Calculated properties

r2SCAN gives ScAu (space group Pnma) an optical dielectric constant (real part, 633 nm) of -2.8 and an imaginary permittivity ε″ at 633 nm of 15.
r2SCAN predicts that Ba<sub>2</sub>Ag<sub>3</sub>In (space group Cm) has an optical dielectric constant (real part, 633 nm) of -6.8 and an imaginary permittivity ε″ at 633 nm of 15.
r2SCAN gives ScPdPt<sub>2</sub> (space group P4/mmm) an optical dielectric constant (real part, 633 nm) of 24 and an imaginary permittivity ε″ at 633 nm of 30.
r2SCAN gives Ti<sub>3</sub>FeCo<sub>2</sub> (space group P4/mmm) an optical dielectric constant (real part, 633 nm) of 11 and an imaginary permittivity ε″ at 633 nm of 24.